We ran PBEsol+DMFT on LiLa2FeO6 [R-3, #148] (remark: not the ground state) and found that its largest screened d-shell local moment in the paramagnetic phase is 2.838 μB and its maximum short-time (τ = 0) d-shell moment is 3.106 μB.
When a (110) film of AuSn (about 15 Å thick, with Ag for the outermost Au) is calculated with r²SCAN, the density of states within about 0.2 eV of the Fermi energy is 0.428 states/eV per atom.
When the (11-20) surface of Ti2Ru3Sb2 [R3m] (8.7 Å film) is calculated with r²SCAN, the mean nearest-neighbor separation is 2.554 Å, the slab thickness d between the centres of the outermost atoms is 7.002 Å and the min. internuclear distance is 2.380 Å.
We ran HSE on a Mg(Ti) center (next to 1 C) in Ti3GaC [C2/m, #12] (on 1 of 18 sublattice sites) and found that its energy of substitution is 1.26 eV.
We ran HSE on a neutral Mn(Ga) center in Mn4ZnGaC2 [P-6m2, #187] (supercell size: 32 atoms, reference: pure elements) (remark: doubtful: it includes the strain energy of another functional's geometry) and found that its E_form is 0.56 eV.
When a W(Si) center (site 1 of 2) in 4H-SiC (on 1 of 16 sublattice sites) is calculated with HSE, the energy of substitution is 4.86 eV.
When the HfPtPdCu(100) surface [I-4m2, #119] (slab thickness = 4.0 Å) is calculated with SOGGA, the density of states within about 0.2 eV of the Fermi energy is 0.791 states/eV per atom.
We ran r²SCAN on a neutral V(Pt) center (next to 8 Pt and 4 Rh) in Rh3Pt5 [C2, #5] (32-atom host supercell, Rh-rich regime) and found that its E_form is 0.99 eV.
We ran GGA-PBEsol on a neutral V(Sr) center (9-fold site) in Ruddlesden-Popper Sr3Mn2O7 (48-atom supercell) (remark: not the ground state) and found that its density of states within about 0.4 eV of the Fermi energy is 0.477 states/eV per atom, its spin polarisation near the Fermi level is 83.66 %, its net spin magnetisation per cell is 22 μB and its maximum local spin moment is 2.250 μB.
We ran r²SCAN on the ordered Mg0.25Zn0.75Te(11-20) surface [P3m1, #156] (slab thickness = 8.7 Å) and found that its γ_surf is 0.28 J/m^2.
When Ni substituting for Si in Ca2Ir3Si [R-3m] (1 in 4) is calculated with r²SCAN, the a-axis lattice constant is 5.458 Å, the cell length c is 11.96 Å, the average distance from the dopant site to its 6 nearest neighbors is 2.597 Å and the volume change per atom is -0.309 %.
When a Mo(In) center in PdIn [Pm-3m, #221] (on 1 of 16 sublattice sites) is calculated with r²SCAN+rVV10, the energy of substitution is 2.31 eV.